Simulation summary

Calculations on gaseous GeH3(NH2)⁺ (doublet, cation of: aminogermane) with ωB97X-D3(BJ) yield a Hirshfeld charge on the Ge atom of 0.52 e, a Hirshfeld charge on each lone H on the central Ge of 0.01 e, a Hirshfeld charge on the amido ligand of 0.46 e, a Hirshfeld spin population on the Ge atom of 0.04, a lowest Hirshfeld spin population on one lone H on the central Ge of 0.01 and a highest Hirshfeld spin population on one lone H on the central Ge of 0.04.
Calculations on a free pair of neutral nickel and cadmium atoms (lowest electronic state found, positive if the Cd end is positive) with scalar-relativistic r²SCAN yield a dipole moment (1.3 Å apart) of -0.92 D, a dipole moment (1.4 Å apart) of -0.91 D, a dipole moment (1.5 Å apart) of -0.69 D, a dipole moment (1.6 Å apart) of -0.42 D, a dipole moment (1.8 Å apart) of 0.25 D and a dipole moment (2 Å apart) of 0.33 D.
With r²SCAN+rVV10//rev-vdW-DF2, we obtain for N2H4 on Ru(10-15) (remark: the same calculation in rev-vdW-DF2 missed its lab check on binding energies) a harmonic free energy of adsorption at 10 Pa (200 °C) of -0.98 eV, a harmonic free energy of adsorption at 10 Pa (300 °C) of -0.72 eV and a harmonic free energy of adsorption at 10 Pa (400 °C) of -0.47 eV.
With LAK on r²SCAN geometries, we obtain for an O atom (bonded to 3 In and 1 Zn at 2.08 to 2.24 Å) in non-crystalline InGaZnO4 (defect-free, quenched sample 1) (remark: such values missed their lab check; a learned potential made the glass) a quadrupole coupling C_Q of ¹⁷O of -1.87 MHz.
With DD-PBE0 on HSE06 geometries, we obtain for a complex of a vacant O site and N-site C in Si2N2O (disilicon dinitride oxide) in Cmc21, orthorhombic (charge +2, spin 1/2, about C1 symmetry, nucleus: O with 2 Si at 1.62 Å, 2.81 Å from the atom with the most spin) an isotropic ¹⁷O hyperfine coupling a of -5.75 MHz, an axial ¹⁷O hyperfine coupling b (A∥ = a + 2b) of -3.35 MHz, a quadrupole coupling eQVzz/h of ¹⁷O of -5.21 MHz and a net spin on the atom (in its Voronoi cell) of 0.019 electrons.
With PBEsol, we obtain for a vacancy on O's site in beta-Ga2O3 in C2/m (fourfold O site, charge +2) (remark: a lower structure may have been missed; this charge state may not be the stable one) a distance from the vacant site to Ga (the nearest Ga) of 2.22 Å, a distance from the vacant site to Ga (the 2nd to 3rd nearest Ga) of 2.30 Å and a distance from the vacant site to Ga (the 4th nearest Ga) of 2.83 Å.
With r2SCAN, we obtain for oxygen vacancy near the a-Al2O3/a-InGaZn4O7 interface (3.0 Å into the amorphous Al2O3 from interface 2, at a site bonded to 3 Al, Fermi level at the VBM of amorphous InGaZn4O7, against O2 molecules) (remark: one site in one model; not checked against measurements) a formation energy (charge +1) of 4.95 eV and a formation energy (charge 0) of 6.65 eV.
Calculations on gaseous POCl (name: chlorooxophosphorus) with ωB97M-V without VV10//ωB97X-D3(BJ) yield a dipole moment of 1.97 D.
With r²SCAN on r²SCAN+rVV10 geometries, we obtain for a surface O atom (bonded to Si; accepting an H bond from N, accepting an H bond from O; 0.5 Å below the adsorbate-free surface's top heavy atom) beside reacted Hf(NEtMe)4 (turned into C12H34HfN4 (with H2 from the slab, on O)) on α-cristobalite SiO2(101) with 4.9 single silanols per nm² (coverage 0.61 per nm²) (remark: other products may be lower) a Bader charge of O (ground state) of -1.54 e and a Bader charge of O (with the core hole, counting its charge) of -0.86 e.
Calculations on Si–C bond cleavage in the SiC or SiCO cluster model Si(OH)3-CH2SiH3 by HF2⁻ in aqueous solution (1 further explicit water, etchant at 1 mol/L, associative path) with PBE0-D3(BJ)/SMD//B3LYP-D4 (remark: this method missed its lab check; with so few waters the separated reactants lie too high, so the etchant seems too reactive) yield a Gibbs energy of the reactant complex relative to the separated reactants (25 °C) of 6.1 kJ/mol, a Gibbs energy of the first transition state relative to the separated reactants (Si-F forms, 25 °C) of 60.5 kJ/mol, a Gibbs energy of the intermediate relative to the separated reactants (adduct, 25 °C) of 51.3 kJ/mol, a Gibbs energy of the second transition state relative to the separated reactants (Si-C breaks and H transfer, 25 °C) of 137.8 kJ/mol and a Gibbs energy of the product complex relative to the separated reactants (25 °C) of -67.0 kJ/mol.
With ωB97M-V//ωB97X-D3(BJ), we obtain for gaseous VCp (name: (cyclopentadienyl)vanadium) (remark: a ground state's spin is unsure) a change in the anion's energy on relaxing from the neutral's geometry of 0.04 eV.
With r²SCAN+rVV10//rev-vdW-DF2, we obtain for CuP10 in P-1, triclinic (remark: not checked against measurements) a harmonic enthalpy of formation at 298 K (from solid Cu and black phosphorus) of -0.071 eV/atom.
Calculations on an ordered monolayer of the alcohol C12H26O (R-OH → RO* + H*, R = dodecyl, H* on a surface anion) on (-111) face of bare monoclinic HfO2 (4.58 molecules per nm², 2 per cell) with BEEF-vdW on rev-vdW-DF2 geometries (remark: this kind of calculation missed its lab check; such changes were mostly too negative; protons moved, so the layer isn't quite the equation's product) yield a change in work function on coating (the step in the vacuum level, with no band bending) of -1.59 eV.
Calculations on the gas-phase ion-pair formation e⁻ + Htfac → CF3C(OH)CHC(O)CH2⁺ (rearranged) + H⁻ + e⁻ (parent molecule: trifluoroacetylacetone (enol)) with ωB97M-V//ωB97X-D3(BJ) (remark: not checked against measurements) yield a thermochemical threshold energy at 0 K of 11.47 eV.
With r²SCAN+rVV10//rev-vdW-DF2, we obtain for the dissociation of adsorbed CH3N into adsorbed CH2N and H on Mo/N-terminated β-Mo2N(001) (remark: the same calculation in rev-vdW-DF2 missed its lab check) an activation barrier from the adsorbed reactant of 0.39 eV.
With PBEsol, we obtain for Ga0.75Sc0.25N (wurtzite), B content 4.17% of cation sites (stress-free, one quasi-random Ga34Sc12B2N48 cell) (remark: not checked against measurements) an electromechanical coupling kt² of 6.4 %.